DFT results

According to BLYP, the (100) surface of ZrIrPtZn (space group I-4m2) (8.2 Å film) (remark: doubtful: it includes the strain energy of another functional's geometry) has a surface energy γ of 1.7 J/m². According to HSE06, the (11-20) surface of HfTaNb (space group P3m1) (4.7 Å film) (remark: doubtful: it includes the strain energy of another functional's geometry) has a surface energy γ of 2.1 J/m². According to HSE06, the (100) surface of SrPt2GaAl (space group I-4m2) (6.3 Å film) (remark: doubtful: it includes the strain energy of another functional's geometry) has a surface energy γ of 1.0 J/m². At the HISS+SOC level, the (110) surface of La2InGa (space group P4/mmm) (10.7 Å film) (remark: doubtful: it includes the strain energy of another functional's geometry) shows a surface energy γ of 0.9 J/m². At the PBEsol+U level, the BiPdGd(110) surface (space group F-43m) (11.8 Å thin film) (remark: doubtful: it includes the strain energy of another functional's geometry) shows a surface energy γ of 1.2 J/m². At the PBEsol level, the Ni8PtCo2(100) surface (space group C2/m) (12.3 Å thin film) shows a surface energy γ of 3.0 J/m². At the HSE06 level, the Zn3Pd2Sc3(10-10) surface (space group P-62m) (11.9 Å thin film) (remark: doubtful: it includes the strain energy of another functional's geometry) shows a surface energy γ of 1.6 J/m². According to MS0, the (100) surface of TiRuSi (space group Pnma) (12.1 Å film) (remark: doubtful: it includes the strain energy of another functional's geometry) has a surface energy γ of 2.9 J/m².